DFT results

formula, symmetry, system, method, lowest zone-center optical phonon frequency (negative if imaginary) [cm^-1]
Hf3ZrSe8, P-42m, -, SevenNet-0+D3(BJ) (machine-learned potential), 20.04
NiCu2, I4/mmm, -, r²SCAN, 162.8
NaNbSe2, P63/mmc, -, MACE-MPA-0 (machine-learned potential), 34.14
HfZrS4, P-3m1, "+4.5% biaxial strain in the (0001) plane, other dimensions held", PBE+D3(BJ), 23.17